1. Cu8O2SeS (F-43m, No. 216): AM05 conduction-band effective mass 0.53 m₀
2. ε-CoSi, Ge_Si, 1 in 16: PET-OMat-S+D3(BJ) (machine-learned potential) energy of substitution 1.07 eV